2H-GeSi | PET-MAD-S 1.6 (machine-learned potential) | volume per atom: 21.4 Å3/atom